First-principles data

amorphous gallium zinc oxide with an atomic Ga:Zn ratio of 1:5, O atom (bonded to 4 Zn; 3.57 Å from the defect) (the higher in coupling of 2 such) at an O vacancy (charge 0; the missing O was bonded to 4 Zn; nearest metals Zn at 1.5 Å, Zn at 1.7 Å, Zn at 2.0 Å, Zn at 2.1 Å and Zn at 2.8 Å) / LAK on r²SCAN geometries (remark: such values missed their lab check; a learned potential made the glass) / NQCC C_Q for ¹⁷O 0.70 MHz
InGaZnO4 (amorphous, low density, 5.53 g/cm³), O atom (bonded to 1 In, 1 Ga and 2 Zn; 3.92 Å from the defect) at an O vacancy holding one H (charge +1; as H on metal; the missing O was bonded to 3 Ga and 1 Zn; nearest metals Ga at 2.1 Å, Zn at 2.2 Å, Ga at 2.4 Å, Ga at 2.5 Å and Ga at 3.1 Å) / HSE06 on r²SCAN geometries (remark: such values missed their lab check; a learned potential made the glass; the structure isn't a minimum in HSE06) / NQCC C_Q for ¹⁷O -2.06 MHz
amorphous In-Ga-Zn-O (In:Ga:Zn = 10:1:1), O atom (bonded to 3 In at 2.02 to 2.09 Å), undefected host, quenched structure no. 4 / HSE06 on r²SCAN geometries (remark: such values missed their lab check; a learned potential made the glass) / NQCC C_Q for ¹⁷O 5.09 MHz
amorphous In-Ga-Zn-O (In:Ga:Zn = 2:2:1), O atom (bonded to 1 In, 2 Ga and 1 Zn at 1.88 to 2.32 Å), undefected host, quenched structure no. 5 / LAK on r²SCAN geometries (remark: such values missed their lab check; a learned potential made the glass) / NQCC C_Q for ¹⁷O 2.56 MHz